formula; space group; system; functional; energy relative to the unstrained structure [meV atom⁻¹]; average in-plane stress (tensile positive) [GPa]
Cd2Hg3Te5; R3m, #160; -3% biaxial strain in the (0001) plane; r²SCAN; 14.88; -2.289